DFT results

When a vacancy of Sb in zinc-blende GaSb [F-43m] (charge +1, atom: Sb with 4 Ga at 2.61 to 2.69 Å, 4.4 Å from the defect) is calculated with r2SCAN ΔSCF (remark: such values missed their lab check, which had only other elements; one k-point can split like atoms by about 0.3 eV), the Sb 3d XPS chemical shift relative to the defect-free host is 0.27 eV, the initial-state term of ΔEB(Sb 3d) (defective minus perfect crystal) is 0.29 eV and the core-hole screening component of the antimony 3d XPS chemical shift vs. the defect-free crystal is -0.02 eV.